formula & space group & functional & net spin moment [μB per atom] \\
\hline
Hf$_{2}$TlC MAX phase & - & DFT-r2SCAN & 0.00 \\
La-In compound La$_{3}$In & P6$_{3}$/mmc, hexagonal & DFT-PBE & 0.00 \\